Computed values

| formula | system | theory | remark | out-of-plane induced polarization at 1 MV/cm (softer sense) [μC cm⁻²] | energy density ∫E dP on charging to 1 MV/cm in the softer of the two out-of-plane directions [J/cm³] |
|---|---|---|---|---|---|
| perovskite SrTiO3 with 3 Ba for Sr in 4 formula units | lowest arrangement found, (111) film clamped to the lattice of SrRuO3, space group Pm, pseudocubic axes a ≤ b ≤ c, single domain at 0 K and fixed strain | DFT (LDA) | the same calculation in r2SCAN+rVV10 missed its lab check; for one orientation of the dopants; seems to include a switch that may be irreversible; the cell is polar, so this may be a frozen ferroelectric's response; r2SCAN+rVV10 missed a lab check of how strain shifts anatase's soft mode; omits the quantum motion that keeps real SrTiO3 non-polar | 45.01 | 4.40 |